Formula  Symmetry  System  Functional  Remark  Result
hydroxyl-covered monoclinic ZrO$_{2}$($\bar{1}$11) with a bridging OH density of 4.5 × 10¹⁴ cm⁻²  -  S atom (in OS; bonded to O, and to 2 O of the surface) of reacted SOCl2 (split into OS (on O and Zr), HCl (with H from the slab, on Zr) and Cl (on Zr)), θ = 0.75 nm⁻²  r2SCAN on r2SCAN+rVV10 geometries  other products may be lower  Bader charge of S (ground state) 2.48 e; Bader charge of S (with the core hole, counting its charge) 1.92 e; adsorbate's gain of Bader electrons with the core hole (which overstates the charge transfer) 1.03
molybdenite (MoS$_{2}$)  P6$_{3}$/mmc, #194  (C$_\text{S}$ + Re$_\text{Mo}$) complex, 2H, expt. lattice, +1 charge state  r²SCAN  -  Bader charge of S (one atom 2.3 Å from the defect's centre) -0.51 e; Bader charge of Mo (mean over 2 atoms 2.4 Å from the defect's centre) 1.34 e; Bader charge of S (mean over 2 atoms 2.6 Å from the defect's centre) -0.56 e; Bader charge of S (mean over 2 atoms 3.1 Å from the defect's centre) -0.57 e; Bader charge of Mo (mean over 2 atoms 3.3 Å from the defect's centre) 1.28 e; Bader charge of S (one atom 3.5 Å from the defect's centre) -0.62 e
Ge(100)-(2×1):H,SH with one of each on every dimer and all SH along the same edge of the row  -  surface S atom (bonded to H and Ge, and to Al of the adsorbate; 0.2 Å below the adsorbate-free surface's top heavy atom) beside the adsorbed product of the step S-H* + AlMe3 → S-AlMe2* + CH4, θ = 0.78 nm⁻²  r2SCAN on r2SCAN+rVV10 geometries  the product may have lower forms  Bader charge of S (ground state) -0.50 e; Bader charge of S (with the core hole, counting its charge) -0.37 e
hydroxylated α-cristobalite SiO$_{2}$(101) (single silanols, 4.9 OH/nm²)  -  S atom (in HNiS; bonded to H and Ni; accepting an H bond from O) of the adsorbed product of the step O-Ni(C5H5)* + H2S → O-Ni(SH)* + CpH (earlier: NiCp2 binds at O-H and loses Cp as CpH), θ = 0.61 nm⁻²  r2SCAN on r2SCAN+rVV10 geometries  the product may have lower forms  Bader charge of S (ground state) -0.34 e; Bader charge of S (with the core hole, counting its charge) -0.23 e; local spin moment of S (ground state) 0.14 μB; local spin moment of S (with the core hole) 0.03 μB; adsorbate's gain of Bader electrons with the core hole (which overstates the charge transfer) 0.31
wurtzite GaN  P63mc  Ca on Ga's site next to S on N's site, charge 0, atom: S with 3 Ga at 2.23 Å and 1 Ca at 2.53 Å, part of the defect  r²SCAN  -  Bader charge of S (ground state) -1.07 e